Calculated properties

With r²SCAN, we obtain for tetragonal Al<sub>4</sub>Ni<sub>3</sub>Ru (P4/mmm, No. 123) a formation energy of -0.69 eV/atom.

Calculations on hexagonal NbSe<sub>4</sub>Ta (P-6m2, No. 187) with r²SCAN+rVV10 yield a field gradient Vzz (Ta) of -17.9 ×10²¹ V/m², a field gradient's asymmetry (Ta) of 0.00, a quadrupole coupling size (Ta) of 1370 MHz, a highest NQR line (Ta) of 294 MHz, a field gradient Vzz (Nb) of -7.95 ×10²¹ V/m² and a field gradient's asymmetry (Nb) of 0.00.